DFT results

CMoNTi (space group R3m, no. 160), pressurized to 3 GPa | r²SCAN | density of states N(E) averaged over approximately EF ± 0.2 eV: 0.363 states/eV per atom | ⟨vF⟩: 5.577 10⁵ m/s